Calculated properties

[PBE] Ta2WS6, sheet (remark: doubtful: it includes the strain energy of another functional's geometry): mixing enthalpy ΔH_mix with respect to WS₂ and TaS₂ in the same 2D structure = 14.46 meV per atom